Computed values

compound	symmetry	system	theory	remark	result
Ir_Si in IrSi(011) (Si termination, depth 4.5 Å)	-	axes b < a < c	rev-vdW-DF2	this method missed its lab check on pure metals; a whole plane shifted sideways, so it may depend on the slab's size	E_f(Ir_Si) with respect to solid Ir and Si 3.15 eV
TiSi (titanium monosilicide)	Pnma	He at a vacancy trap on the Ti sublattice	PBEsol on rescaled r²SCAN geometries	not checked against measurements	log10 of the vacancy concentration per host atom required to trap 50% of the He at 100 °C -36.1; log10 of the vacancy concentration per host atom required to trap 50% of the He at 400 °C -20.0; log10 of the vacancy concentration per host atom required to trap 50% of the He at 800 °C -12.5
amorphous 1:3:2 indium-gallium-zinc oxide	-	O atom (bonded to 2 In and 2 Zn; 2.99 Å from the defect) at an O vacancy (charge 0; the missing O was bonded to 1 In and 2 Zn; nearest metals Zn at 1.8 Å, In at 1.8 Å, Zn at 1.8 Å, In at 3.4 Å and In at 3.4 Å)	r2SCAN	such values missed their lab check; a learned potential made the glass	NQCC C_Q for ¹⁷O -0.77 MHz; ηQ 0.70
YAG (yttrium aluminum garnet)	Ia-3d	Cr-for-Al substitution, on the 16a site with 6 O neighbours at a mean 1.92 Å, in the growth that favours it most, with chemical potentials relative to the elements of 0 eV for Cr and -2.17 eV for Al	r²SCAN with HSE06 band edges	not checked against measurements	E_form at the VBM (q = +2) -2.93 eV; E_form at the VBM (q = +1) -2.02 eV; E_form at the VBM (q = 0) 0.03 eV; E_form at the VBM (q = -1) 6.12 eV; defect formation energy E^f for a mid-gap Fermi level 0.03 eV